First-principles data

formula  symmetry  system  method  theoretical band gap [eV]
CoPtAl2  P4/mmm  -  hybrid DFT (HSE06)  0.0
LiTlHgTe2  C2/m  (110) surface, 8.6 Å film  HISS  2.0